Computed values

SnGeSSe (P21/m), -1.5% biaxial strain in the (001) plane | rev-vdW-DF2 | largest Ge–ligand distance in the first coordination shell 2.629 angstrom